{"compound": "Zr3PdPt2Zn3In3", "space_group": "Imm2", "method": "BEEF-vdW", "electronic density of states near the Fermi level (within about 0.4 eV) [states/eV per atom]": 0.382}
{"compound": "BAl4As4Sb", "space_group": "Imm2", "method": "PET-OMAD-S (machine-learned potential)", "Hill shear modulus [GPa]": 36.44, "Young's modulus (Voigt–Reuss–Hill average) [GPa]": 93.23, "Poisson's ratio νH in the Hill approximation": 0.279, "Vickers hardness predicted by an empirical model [GPa]": 5.502, "polycrystalline longitudinal sound velocity [km/s]": 5.401, "isotropic aggregate VS [km/s]": 2.989}
{"compound": "Sn2Pb3S2Te3", "space_group": "Cm", "method": "PET-MAD-S 1.6 (machine-learned potential)", "Hill shear modulus [GPa]": 15.87, "Young's modulus (Voigt–Reuss–Hill average) [GPa]": 39.80, "Poisson's ratio νH in the Hill approximation": 0.254, "polycrystalline longitudinal sound velocity [km/s]": 2.628, "isotropic aggregate VS [km/s]": 1.510, "elastic-constant Debye temperature TD [K]": 158.7}
{"compound": "HfTi2ZrN4", "space_group": "P3m1", "method": "PBEsol", "softest optical mode frequency at q = 0 (negative if unstable) [cm^-1]": 115.2, "phonon-induced electrical resistivity parallel to the basal plane at 300 K [uOhm cm]": 34.02, "ρc (phonon-limited, 300 K) [uOhm cm]": 10.06, "EPC constant λ": 0.398, "mean free path of electrons at 300 K [nm]": 7.362}